Computed values

Nb at the [1-100](11-23) STGB in hcp Ru (tilt axis [1-100], boundary plane (11-23)), Ru substitutional site, 2.6 Å off the boundary plane, 1 solute/0.83 nm² by r²SCAN (remark: this method missed its lab check) → ΔE_seg (bulk Ru substitutional reference, negative = exothermic segregation) -0.13 eV